Simulation summary

* Ni2AuIn3 (Cmmm): optB88-vdW formation energy -0.2 eV/atom
* Y2VFeO2Se4 (C2/m): DFT-PBEsol formation energy -1.8 eV/atom
* GaMg2Zr (I4/mmm): DFT (LDA) formation energy -0.1 eV/atom
* TiRuCu4 (F-43m): DFT-PBEsol formation energy 0.0 eV/atom